Simulation summary

Q: What does HSE06 give for a pair made of substitutional C on the O site and substitutional Ca on the Hf site in monoclinic hafnium dioxide (remark: the host may rearrange around C_O–Ca_Hf(+4); shallow levels aren't counted)?
A: The highest stable charge is 4 e.

Task: estimate the HSE06 result for a pair made of substitutional B on the C site and substitutional B on the C site in 3C-carborundum (remark: shallow levels aren't counted).
Answer: highest stable charge 1 e and lowest stable charge -2 e

Task: estimate the HSE06 result for Cd on Ga's site next to Cd on Ga's site in wurtzite GaN in P63mc (remark: shallow levels aren't counted).
Answer: highest stable charge 1 e and lowest stable charge -2 e

Q: What does HSE06 give for a pair made of substitutional Ca on the Zr site and substitutional Sr on the Zr site in monoclinic zirconium oxide in P21/c, monoclinic (remark: the host may rearrange around Ca_Zr–Sr_Zr(+1); a lower state of Ca_Zr–Sr_Zr(+1) may be missing; shallow levels aren't counted)?
A: The highest stable charge is 1 e.